{"compound": "oxidative attack of HO2⁻ on the Si–Si bond of the Si(SiH3)2(OH)–SiH3 cluster model of Si in water", "system": "4 further explicit waters, etchant at 1 mol/L, multistep oxidation", "method": "PBE0-D3(BJ)/SMD//B3LYP-D4", "remark": "this method missed its lab check", "Gibbs free energy of the reactant complex relative to the separated reactants at 25 °C [kJ mol⁻¹]": -18.8, "first transition-state free energy referenced to the reactants at infinite separation (silicon–oxygen bond formation, 25 °C) [kJ mol⁻¹]": 25.5, "G(adduct intermediate) − G(separated reactants) at 25 °C [kJ mol⁻¹]": 3.5, "ΔG(TS2) vs. separated reactants (Si–O formation, Si–Si and O–O scission, H transfer, 25 °C) [kJ mol⁻¹]": 16.3, "G_rel of the product complex (25 °C, reference: infinitely separated reactants) [kJ mol⁻¹]": -509.4}
{"compound": "reaction Ru(Me-amd)2(CO)2(g) + 8 O3(g) → Ru(s) + 4 CO2(g) + 4 HCN(g) + 2 CO(g) + 7 H2(g) + 8 O2(g)", "system": "Me-amd: N,N'-dimethylacetamidinate", "method": "ωB97M-V with measured sublimation enthalpies", "remark": "this method missed its lab check", "heat of reaction at 298 K (ΔH) [eV]": -25.02}
{"compound": "gas-phase reaction NbI5 → NbI4 + I", "method": "ωB97M-V//PBE0-D3(BJ)", "remark": "not checked against measurements; unsure, as CCSD(T) disagrees", "bond dissociation enthalpy at 298 K [kJ mol⁻¹]": 93.6, "Δ_rG (298 K, 1 bar) [kJ mol⁻¹]": 52, "Δ_rG (500 K, 1 bar) [kJ mol⁻¹]": 22, "Δ_rG (700 K, 1 bar) [kJ mol⁻¹]": -7}
{"compound": "amorphous Al2O3 with 7.2 F per nm²", "system": "surface Al atom (bonded to F and 4 O, and to S of the adsorbate; 1.7 Å below the adsorbate-free surface's top heavy atom) beside intact adsorbed EtSH, coverage 0.90 per nm²", "method": "r2SCAN ΔSCF on r2SCAN+rVV10 geometries", "remark": "its lab check passed, but had no case like this; one small patch, and a learned potential made the glass; the surface is metastable, as it has a lower form; its calibration, in a metal, may not carry over; a bond of the surface opens", "Al 2p3/2 core-electron binding energy (CEBE) from the adsorbate-free substrate's vacuum level on a scale anchored to one measured line [eV]": 81.58}
{"compound": "Me-amd adsorbed on Ni/Si-terminated NiSi(010) (axes b < a < c)", "system": "Me-amd: N,N'-dimethylacetamidinate", "method": "rev-vdW-DF2", "remark": "this method missed its lab check", "ΔE_f (vs. CH4(g), NH3(g), H2(g)) [eV]": 2.19}
{"compound": "Au single atom + V_S(top) + V_S(bottom), same column, in free-standing 1H-NbS2 monolayer", "system": "at the transition state for passing through", "method": "rev-vdW-DF2", "distance from the sheet's mid-plane [Å]": 0.06, "q_Bader(Au) [e]": -0.68, "Hirshfeld-partitioned spin magnetization on Au [Bohr magnetons]": 0.00, "total magnetic moment [Bohr magnetons]": 0, "r_min(Au–Nb) [Å]": 2.53, "distortion energy of the sheet [eV]": 1.43}
{"compound": "amorphous phase of InGaZnO4 (3 K/ps quench)", "system": "Ga atom (with a share of the trapped electrons; neighbours O at 1.85, 1.86 and 1.95 Å; nearest metal In at 2.62 Å; 1.54 Å from the defect) at an O vacancy (charge 0; the missing O was bonded to 2 In and 1 Ga; nearest metals Ga at 1.5 Å, In at 1.8 Å, In at 2.4 Å, Zn at 3.2 Å and Zn at 3.2 Å)", "method": "HSE06 on r2SCAN geometries", "remark": "such values missed their lab check; a learned potential made the glass", "gallium-71 quadrupolar coupling C_Q [MHz]": 20.4, "electric-field-gradient (EFG) asymmetry η": 0.72}
{"compound": "*Mo(N(CH3)2)4 → *Mo(CH3NCH2)(N(CH3)2)3 + *H over Si/Mo(110) (Si precoverage 14.3 atoms/nm²)", "system": "1.75 nm² cell", "method": "r2SCAN+rVV10//rev-vdW-DF2", "remark": "the same calculation in rev-vdW-DF2 missed its lab check on clean surfaces' barriers; it binds differently on the clean surface; the clean surface's cell may differ in width", "E_TS(covered) − E_TS(clean), both relative to the gas phase [eV]": 3.17}
{"compound": "polar orthorhombic (Pca21) HfO2 with La on 12.5% of the cation sites and compensating vacancies on 3.12% of the O sites", "system": "(001) film at 0% biaxial strain, one quasi-random Hf28La4O62 cell, single domain, axis 1 the long one and 3 along the polarization as counted from fluorite", "method": "DFT-LDA", "remark": "not checked against measurements", "piezoelectric constant e33 [C/m²]": -0.68, "piezoelectric constant e31 [C/m²]": -0.39, "piezoelectric constant e32 [C/m²]": -1.33, "piezoelectric constant e15 [C/m²]": 0.17, "piezoelectric constant e24 [C/m²]": 0.60}
{"compound": "Zr (zirconium)", "space_group": "P63/mmc", "system": "⟨a⟩ edge dislocation on the basal plane, Burgers vector 1/3⟨11-20⟩, line along ⟨1-100⟩, glide plane (0001), dipole array with cores 27 Å apart", "method": "r2SCAN on PBEsol geometries", "remark": "not checked against measurements", "dislocation line energy (core + elastic) [eV/Å]": 0.759}
{"compound": "fifth transition state in the aqueous cleavage of the Ge-O bond of GeF3-OSiH3 (a cluster model of SiGe's oxide) by HF", "system": "3 further explicit waters, etchant at 1 mol/L, associative path; at this point: Ge-O breaks", "method": "B3LYP-D4/C-PCM", "Ge-O bond distance (bond to the leaving group) [Å]": 2.980, "imaginary frequency magnitude [cm-1]": 65}
{"compound": "wurtzite GaN", "space_group": "P63mc", "system": "Ge on Ga's site next to a vacancy of Ga, charge 0, spin 1, about C1 symmetry, nucleus: Ga with 4 N at 1.92 to 1.95 Å, 1.92 Å from the atom with the most spin, the lower in isotropic coupling's size of 2 such", "method": "PBEsol on HSE06 geometries", "remark": "the isotropic part lacks core polarization", "A_iso(⁶⁹Ga) [MHz]": -41.5, "anisotropic part (A∥ − a_iso)/2 of the ⁶⁹Ga hyperfine interaction [MHz]": 0.81}
{"compound": "the gas-phase dissociative ionization e⁻ + CH2 → CH⁺ + H + 2 e⁻", "method": "ωB97M-V//ωB97X-D3(BJ)", "remark": "not checked against measurements", "reaction threshold energy from thermochemistry at 0 K [eV]": 14.96}
{"compound": "amorphous Si3N4 with surface densities of 4.3 NH2 and 4.3 NH per nm²", "system": "reaction N-H* + Ru(tmm)(CO)3 → N-Ru(CO)3(tmm·H)* (Ru(tmm)(CO)3 = tricarbonyl(trimethylenemethane)ruthenium) at a full inhibitor layer of butylamine (bound by BuNH2 → C4H11N*; 1.7 per nm²), less one molecule per cell,, 1.16 nm² cell, gas at 10 Pa", "method": "transition-state theory on HSE06-D3(BJ)//r2SCAN+rVV10", "remark": "not checked against measurements; a lower path may exist; from a constrained structure, not a true saddle; its edge-sharing tetrahedra may be unusually reactive; one patch of a glass that a learned potential made; the slab has a lower form; the true top may be higher; with estimated vibrations", "base-10 logarithm of the unimolecular rate constant from the adsorbed state in s⁻¹ at 250 °C": 2.7}
{"compound": "CuO[CH3C(NCH3)2] adsorbate on the (111) facet of Cu", "system": "Me-amd: N,N'-dimethylacetamidinate", "method": "rev-vdW-DF2", "total net Bader charge summed over the adsorbate atoms [e]": -0.90, "Δφ on adsorption at 0.9 nm² per adsorbate [eV]": -1.12, "harmonic ν_max of the adsorbate [cm-1]": 3065}
{"compound": "gas-phase dissociative ionization e⁻ + Ru(Me-amd)(CO)2 → Ru(CO)2 + Me-amd⁺ (rearranged) + 2 e⁻", "system": "Me-amd: N,N'-dimethylacetamidinato", "method": "ωB97M-V//ωB97X-D3(BJ)", "remark": "not checked against measurements", "reaction threshold energy from thermochemistry at 0 K [eV]": 12.19}